Calculated properties

r²SCAN+rVV10 predicts that a surface O atom (bonded to Si, and to W of the adsorbate; 0.1 Å below the adsorbate-free surface's top heavy atom) beside the adsorbed product of the step O-WF5* + Si2H6 → O-WHF4* + SiH2(SiH3)F (earlier: WF6 binds at O-H and loses F as HF) on α-cristobalite SiO$_2$(101) with 4.9 Q³ silanols/nm² (0.61 nm⁻² coverage) (remark: the product may have lower forms) has an internuclear distance of the oxygen-silicon bond of 1.64 Å and a distance from surface O to the bonded W atom of the adsorbate of 1.85 Å.